a slab model of the orthorhombic Pca21 ZrO<sub>2</sub> (001) surface (free-standing, 6 cation layers) (polar axis along c, 1×2 supercell, positive face with 2 added OH⁻ and negative face with 2 added H⁺, 1 substitutional Nb on Zr and 1 substitutional N on O per 53 Å² cell, dopants in the outermost cation plane on the positive side) was studied in r²SCAN on r²SCAN+rVV10 geometries (remark: not checked against measurements; includes a lasting rearrangement of the host; sensitive to the arrangement of H), where its change on doping in the vacuum-level step (polarization's positive face minus polarization's negative face) equals -0.17 eV.
A Zn atom (neighbours O at 1.93, 1.94, 1.99 and 2.05 Å; nearest metal Zn at 2.68 Å; 2.5 Å from the defect) at interstitial H (charge +1; as a hydroxyl; nearest metals Ga at 2.4 Å, Zn at 2.5 Å, Ga at 2.6 Å, Ga at 3.0 Å and Ga at 3.1 Å) in a-GaZnO (Ga:Zn = 2:1) was studied in HSE06 ΔSCF on r²SCAN geometries (remark: not checked against measurements; a learned potential made the glass; without the cell's charged background, about 0.2 eV higher per unit of positive charge), where its core-level Zn 2p binding-energy shift (relative to its element's mean in the defect-free film) equals 0.14 eV.